Computed values

Task: estimate the r2SCAN+U result for Fe3CrO6 (R32, no. 155).
Answer: strain at the best match to Co(0001) that keeps its symmetry 1.8 %

Task: estimate the r2SCAN+U result for calcite-type FeBO3 (R-3c).
Answer: strain at the best match to Co(0001) that keeps its symmetry 6.7 %

Task: estimate the r2SCAN+U result for polar corundum FeGaO3.
Answer: strain at the best match to Co(0001) that keeps its symmetry 1.8 %